Compound	Symmetry	System	Theory	Remark	Result
SrGa₂P₂	P6₃/mmc, hexagonal	lattice fixed to that of CaGa₂P₂	DFT (PBE)	-	bulk modulus K 78 GPa
BaSrHf2O6	P4/mmm	-3% biaxial strain in the (001) plane	DFT (PBEsol)	-	strain energy 36.40 meV/atom; avg. in-plane stress (+ = tension) -14.57 GPa
InGa5P6	Cm	+3.6% shear strain between [100] and [001]	HSE06@PBE	-	calculated bandgap energy 1.80 eV
BeCo₂Si	Fm3̄m, cubic	-	PET-OMat-S (machine-learned potential)	-	cell volume per atom 9.6 Å³ per atom
AlB2-type lutetium diboride	P6/mmm, hexagonal	-	DFT (LDA)	-	electronic density of states near the Fermi level (within about 0.2 eV) 0.290 states/eV per atom; mean Fermi velocity ⟨v_F⟩ 6.862 10⁵ m/s
Al₂PAs	R3m, rhombohedral	-	DFT (PBE)	-	single-crystal elastic constant C13 37.55 GPa; single-crystal elastic constant C33 148.9 GPa; single-crystal elastic constant C44 38.07 GPa
trinickel phosphide	Pm3̄m, cubic	-	DFT (PBEsol)	-	electronic density of states near the Fermi level (within about 0.2 eV) 0.972 states/eV per atom; mean Fermi velocity ⟨v_F⟩ 2.259 10⁵ m/s
InSbSe₂Te	R3m, rhombohedral	under biaxial strain of -2% in the (0001) plane	MACE-MPA-0+D3(BJ) (machine-learned potential)	-	strain energy 5.023 meV/atom; avg. in-plane stress (+ = tension) -1.506 GPa
La₂RuAlO₆	Fm3̄m, cubic	-	WC	-	magnetic moment 0.07 Bohr magnetons per atom
Mn2NiNbO6	R3	-	DFT (PBEsol)	not the ground state	magnetic moment 0.90 Bohr magnetons per atom
Fe₇Ni	P4/mmm, tetragonal	[110]–[001] shear strain: +4.5%	DFT (PBE)	-	electronic density of states near the Fermi level (within about 0.2 eV) 1.056 states/eV per atom; spin polarization near the Fermi level -19.00 %; maximum local spin moment 2.681 μB; strain energy 5.928 meV/atom; σ_shear 3.857 GPa
Ba₂RuTaO₆	P4/mmm, tetragonal	(001) biaxial strain, ε_∥ = +3%, ε_⊥ = 0	hybrid DFT (HSE06)	-	magnetic moment 0.10 Bohr magnetons per atom